{"compound": "Ag1 Hf1 Mg1 Zr1", "space_group": "P4mm", "system": "(110) face, 8.9 Å film", "method": "r²SCAN", "density of states within about 0.2 eV of the Fermi energy [states/eV per atom]": 0.851}
{"compound": "Mg3TiNi4", "space_group": "P4/mmm", "method": "AM05", "density of states within about 0.2 eV of the Fermi energy [states/eV per atom]": 0.680}
{"compound": "TiMnSb", "space_group": "Pnma", "system": "(100) surface, 13.4 Å film", "method": "BEEF-vdW", "remark": "doubtful", "density of states within about 0.2 eV of the Fermi energy [states/eV per atom]": 0.617, "spin polarisation in the vicinity of the Fermi level [%]": -56.29, "highest spin magnetic moment among all atomic sites [Bohr magnetons]": 2.965}
{"compound": "Ge2 Hf1 Ni1", "space_group": "P4/nmm", "method": "SOGGA", "density of states within about 0.2 eV of the Fermi energy [states/eV per atom]": 0.591}
{"compound": "Ca2IrZn6", "space_group": "P-3m1", "method": "r²SCAN", "remark": "doubtful", "density of states within about 0.2 eV of the Fermi energy [states/eV per atom]": 0.314}
{"compound": "Pd7In", "system": "(100) film, about 8 Å thick, with Mg for the outermost In", "method": "HSE", "density of states within about 0.2 eV of the Fermi energy [states/eV per atom]": 0.691}
{"compound": "CoPtNi2Si5", "space_group": "P3m1", "system": "(11-20) surface, 7.5 Å film", "method": "GGA-PBEsol", "density of states within about 0.2 eV of the Fermi energy [states/eV per atom]": 0.490}
{"compound": "Ca1 In2 Ni1", "space_group": "Cmcm", "system": "(001) face, 15.0 Å film", "method": "AM05", "density of states within about 0.2 eV of the Fermi energy [states/eV per atom]": 0.617}